First-principles data

Ir(111) with one fcc-bound O atom per four top-layer Ir atoms (2×2 periodicity), surface Ir atom (bonded to H and 9 Ir; 1.2 Å below the adsorbate-free surface's top heavy atom; one of 2 alike) beside intact adsorbed SiMe2(NMe2)2, coverage 0.98 per nm²; r2SCAN on r2SCAN+rVV10 geometries; ground-state Bader charge of Ir: -0.04 e; net Bader charge of the core-ionized iridium atom, core-hole charge included: -0.20 e